Calculated properties

CoTi$_{15}$S$_{32}$ (cobalt titanium sulfide) (space group R3m) by r2SCAN → shear modulus G 30 GPa, E-modulus 75 GPa